[r²SCAN] lanthanum gadolinium oxide (LaGdO₃) (P3m1, No. 156): harmonic mean of the directional hole effective masses = 1.293 mₑ, largest single-site spin moment (m_max) = 6.754 μ_B